{"formula": "fluorite-type F₂Ra(311) slab", "case": "9.5 Å film", "xc": "HSE", "ionization potential [eV]": 7.21}
{"formula": "HfIn₂O₅(001) slab", "sg": "Cmcm, no. 63", "case": "10.7 Å film", "xc": "r2SCAN+D3(BJ)", "ionization potential [eV]": 6.40}
{"formula": "PtS₂Se₂Sn", "case": "V_Sn⁰ defect in a sheet, 36-atom cell", "xc": "r2SCAN+D3(BJ)-ATM", "remark": "doubtful", "ionization potential [eV]": 5.49}
{"formula": "Sr2PtH6", "sg": "Cmce", "case": "(110) surface, 10.2 Å film", "xc": "GGA-PBEsol", "ionization potential [eV]": 3.70}